DFT results

DFT-r2SCAN gives a (213) slab of calcium lanthanum telluride CaLa₂Te₄ (I-42d) a γ_surf of 0.50 J m⁻².